Simulation summary

At the r2SCAN+rVV10 level, the etch step (*O)3SiF + H(g) → (*O)2SiHF + *O• (H• breaking the Si-O back bond, from the Si side) on α-cristobalite SiO2(101) with a surface fluorine density of 4.9 nm⁻² (supercell cross-section 1.63 nm²) (remark: the saddle may be that of another motion; charges from the smooth valence density) shows a transition-state Bader charge q of the reacting oxygen atom of -0.87 e, a transition-state Bader charge q of the reacting silicon atom of 3.12 e and a transition-state Bader charge q of the reacting hydrogen atom of -0.62 e.
At the r2SCAN+rVV10 level, the reaction [C2H5O]* + Ru(tmm)(CO)3 → [C2H5O]Ru(tmm)(CO)2* + CO (Ru(tmm)(CO)3 = tricarbonyl(trimethylenemethane)ruthenium) at a full inhibitor layer of ethanol (bound by EtOH + OH* → C2H5O* + H2O; 5.4 per nm²) on amorphous Al2O3 with 7.2 OH per nm² (1.11 nm² cell) (remark: one patch of a glass that a learned potential made; the slab has a lower form) shows a transition-state Bader charge of the reacting O atom of -1.39 e, a transition-state Bader charge of the reacting Ru atom of 0.81 e and a transition-state Bader charge of the reacting C atom of 1.18 e.
According to r2SCAN+rVV10, the reaction O-H* + MoO2Cl2 → O-MoO2Cl* + HCl at a full inhibitor layer of (dimethylamino)trimethylsilane (bound by SiMe3(NMe2) + H* → SiC3H9* + C2H7N; 2.5 per nm²) on amorphous HfO2 with 6.7 OH per 100 Å² of surface (simulation cell cross-section 1.19 nm²) (remark: an unconfirmed saddle; one patch of a glass that a learned potential made) has a transition-state Bader charge of the reacting O atom of -1.18 e, a transition-state Bader charge of the reacting H atom of 0.35 e, a transition-state Bader charge of the reacting Mo atom of 2.63 e and a transition-state Bader charge of the reacting Cl atom of -0.36 e.